RPBE//rev-vdW-DF2 predicts that cyclo-[C(CHCH3)CHCHCHCH] on Si-terminated NiSi2(111) (remark: the same calculation in rev-vdW-DF2 missed its lab check) has an adsorption energy (negative if bound) of -0.88 eV and a formation energy (against CH4(g) and H2(g)) of 8.15 eV.

HSE06-D3//r2SCAN+rVV10 gives CF2 adsorbed on bare Cu2O(111) (coverage 0.81 per nm², intact) (remark: not checked against measurements; at best metastable, as a reacted form is lower in r2SCAN+rVV10) an adsorption energy (negative if bound) of -1.58 eV.

ωB97M-V//r2SCAN+rVV10 gives SiH2(NMe2)2 adsorbed on bare Si(100), with buckled dimers (p(2×2)) (coverage 0.85 per nm², intact) (remark: the same calculation in r2SCAN+rVV10 missed its lab check; partly dissociated, with a bond stretched by over 18%) an adsorption energy (negative if bound) of -2.87 eV.

rev-vdW-DF2 gives C2H2 adsorbed on Ir(111) with a precoverage of 7.8 CH nm⁻² (supercell area of 1.03 nm²) (remark: this method missed its lab check on clean surfaces) an adsorption energy (negative if bound) of -2.29 eV and a change in adsorption energy from the clean surface (positive if weaker) of 0.77 eV.

ωB97M-V//r2SCAN+rVV10 predicts that CoCp2 adsorbed on hydroxylated α-Al2O3(0001), with 15.3 bridging OH per nm² (coverage 0.73 per nm², intact) (remark: not checked against measurements) has an adsorption energy (negative if bound) of -0.82 eV.

r2SCAN+rVV10 gives SiMe3Cl adsorbed on β-Si3N4(0001) with 6.0 OH and 6.0 NH per nm² (molecular adsorbate, areal density 0.67 nm⁻²) (remark: not checked against measurements; the surface is metastable, as it has a lower form) an adsorption energy (negative if bound) of -0.46 eV.

r2SCAN+rVV10 predicts that H2S adsorbed on GaAs(100)-(2×2), ending in As-S pairs (coverage 0.78 per nm², intact) (remark: not checked against measurements) has an adsorption energy (negative if bound) of -0.38 eV.

r2SCAN+rVV10//rev-vdW-DF2 gives an atomic F adsorbate on the Al termination of RuAl(100) after preadsorption of I to an areal density of 4.7 atoms/nm² (supercell area of 1.07 nm²) (remark: the same calculation in rev-vdW-DF2 missed its lab check on clean surfaces) an adsorption energy (negative if bound) of -5.35 eV and a change in adsorption energy from the clean surface (positive if weaker) of 0.37 eV.

RPBE-D3//r2SCAN+rVV10 gives EtSH adsorbed on hydroxylated anatase TiO2(001), with 4.7 terminal OH per nm² (molecular adsorbate, areal density 0.78 nm⁻²) (remark: not checked against measurements; the real surface's reconstruction is left out) an adsorption energy (negative if bound) of -0.56 eV.

RPBE-D3//r2SCAN+rVV10 predicts that CoCp(CO)2 adsorbed on α-cristobalite SiO2(101) with 2.4 OSiMe3 and 2.4 OH per nm² (molecular adsorbate, areal density 0.61 nm⁻²) (remark: not checked against measurements; one of several forms of this termination) has an adsorption energy (negative if bound) of -0.53 eV.

rev-vdW-DF2//r2SCAN+rVV10 predicts that SiF4 adsorbed on amorphous HfO2 with 6.7 OH per nm² (coverage 0.84 per nm², intact) (remark: not checked against measurements; one small patch, and a learned potential made the glass) has an adsorption energy (negative if bound) of -1.21 eV.

r2SCAN+rVV10 predicts that AlMe2Cl adsorbed on bare Ru(10-10) (coverage 1.09 per nm², intact) (remark: this method missed its lab check; counts from the monomer, though the vapour can be largely dimers; at best metastable, as a reacted form is lower in r2SCAN+rVV10) has an adsorption energy (negative if bound) of -3.09 eV.

optB88-vdW//rev-vdW-DF2 gives Mo(N(CH3)2)4 adsorbed on Mo(110) precovered with 9.1 O per nm² (supercell area of 1.75 nm²) (remark: the same calculation in rev-vdW-DF2 missed its lab check on clean surfaces) an adsorption energy (negative if bound) of -3.42 eV.

rev-vdW-DF2//r2SCAN+rVV10 gives SiMe3(NHSiMe3) adsorbed on Ge(100)-(2×1), with one Cl on each dimer atom (molecular adsorbate, areal density 0.78 nm⁻²) (remark: not checked against measurements) an adsorption energy (negative if bound) of -0.45 eV.

r2SCAN+rVV10//rev-vdW-DF2 predicts that SiH2I2 adsorbed on Si-terminated ZrSi2(021) (axes c < a < b) (remark: the same calculation in rev-vdW-DF2 missed its lab check; some starts fell apart, so it may be short-lived) has an adsorption energy (negative if bound) of -0.65 eV and a formation energy (against HI(g), SiH4(g) and H2(g)) of -2.05 eV.

r2SCAN+rVV10 predicts that TiCl4 adsorbed on bare tetragonal SrTiO3(001), SrO-ended (coverage 0.83 per nm², intact) (remark: not checked against measurements; the real surface's reconstruction is left out; a bond of the surface opens) has an adsorption energy (negative if bound) of -4.50 eV.

rev-vdW-DF2//r2SCAN+rVV10 predicts that MeSH adsorbed on bare α-MoO3(010) (coverage 0.77 per nm², intact) (remark: not checked against measurements; the gap nearly closes, so it's sensitive to the cell and method) has an adsorption energy (negative if bound) of -0.30 eV.

HSE06-D3//r2SCAN+rVV10 predicts that atomic Cl adsorbed on amorphous Si2N2O with 1.7 NH2, 3.4 OH and 3.4 NH per nm² (at an adsorbate coverage of 0.85 per square nanometre) (remark: not checked against measurements; one small patch, and a learned potential made the glass; the surface is metastable, as it has a lower form) has an adsorption energy (negative if bound) of -1.13 eV and an adsorption energy (against half a free Cl2 molecule) of 0.18 eV.

r2SCAN+rVV10 predicts that MeNH2 adsorbed on bare monoclinic ZrO2(-111) (coverage 0.75 per nm², intact) has an adsorption energy (negative if bound) of -1.49 eV.

rev-vdW-DF2 predicts that HCN on the Mo/Si-terminated (110) surface of tetragonal MoSi2 (remark: this method missed its lab check) has an adsorption energy (negative if bound) of -2.23 eV and a formation energy (against CH4(g), NH3(g) and H2(g)) of 0.99 eV.

RPBE//rev-vdW-DF2 gives HfCl4* on Si-terminated HfSi(210) (cell axes b < c < a) (remark: the same calculation in rev-vdW-DF2 missed its lab check) an adsorption energy (negative if bound) of -1.09 eV and a formation energy (against Hf(s), HCl(g) and H2(g)) of -6.64 eV.

rev-vdW-DF2 predicts that C2H2(ads) on W(110) (remark: this method missed its lab check) has an adsorption energy (negative if bound) of -4.53 eV and a formation energy (against CH4(g) and H2(g)) of -0.02 eV.

rev-vdW-DF2//r2SCAN+rVV10 predicts that Mo(CO)6 on fluorinated β-Ga2O3(010) (2.9 terminal F and 8.7 bridging F per nm²) (molecular adsorbate, areal density 0.73 nm⁻²) (remark: not checked against measurements; the surface is metastable, as it has a lower form) has an adsorption energy (negative if bound) of -0.72 eV.

ωB97M-V//r2SCAN+rVV10 predicts that SF6 adsorbed on a free monolayer of MoS2 (coverage 0.72 per nm², intact) (remark: not checked against measurements) has an adsorption energy (negative if bound) of -0.25 eV.

optB88-vdW//rev-vdW-DF2 gives tmeda adsorbed on Si-terminated CoSi2(111) precovered with 2.7 Co per nm² (1.12 nm² cell, tmeda: tetramethylethylenediamine) (remark: the same calculation in rev-vdW-DF2 missed its lab check on clean surfaces) an adsorption energy (negative if bound) of -2.35 eV and a change in adsorption energy from the clean surface (positive if weaker) of -0.65 eV.

rev-vdW-DF2 gives WCl6 adsorbed on Si-terminated tetragonal WSi2(112) (remark: this method missed its lab check; some starts fell apart, so it may be short-lived) an adsorption energy (negative if bound) of -2.27 eV and a formation energy (against W(s), HCl(g) and H2(g)) of -3.54 eV.

r2SCAN+rVV10 predicts that MoCl5 adsorbed on Co(0001), with a full layer of H in fcc hollows (coverage 1.19 per nm², intact) (remark: not checked against measurements; partly dissociated, with a bond stretched by over 18%) has an adsorption energy (negative if bound) of -0.93 eV.

rev-vdW-DF2 predicts that TiF4 on Si/Ti-terminated Ti5Si3(0001) (remark: this method missed its lab check; the program warned about an electronic state) has an adsorption energy (negative if bound) of -2.43 eV and a formation energy (against Ti(s), HF(g) and H2(g)) of -8.13 eV.

RPBE-D3//r2SCAN+rVV10 gives the SiH4/InAs(110) adsorption system with a bare substrate (molecular adsorbate, areal density 0.64 nm⁻²) (remark: the same calculation in r2SCAN+rVV10 missed its lab check) an adsorption energy (negative if bound) of -0.24 eV.

vdW-DF2 gives the Co(CO)3(NO)/NiAl(110) adsorption system with a bare substrate (molecular adsorbate, areal density 1.08 nm⁻²) (remark: the same calculation in r2SCAN+rVV10 missed its lab check) an adsorption energy (negative if bound) of -1.23 eV.

HSE06-D3//r2SCAN+rVV10 gives C2H6 adsorbed on hydroxylated hexagonal La2O3(0001) with 10.0 OH per nm² (molecular adsorbate, areal density 0.83 nm⁻²) (remark: not checked against measurements; one of several forms of this termination; the surface is metastable, as it has a lower form) an adsorption energy (negative if bound) of -0.38 eV.

rev-vdW-DF2 predicts that SiH3I on Si-terminated RhSi(011) in the MnP structure, indexed with b < a < c (remark: this method missed its lab check; a pose with a barely broken bond is lower; some starts fell apart, so it may be short-lived) has an adsorption energy (negative if bound) of -0.81 eV and a formation energy (against SiH4(g), HI(g) and H2(g)) of -1.47 eV.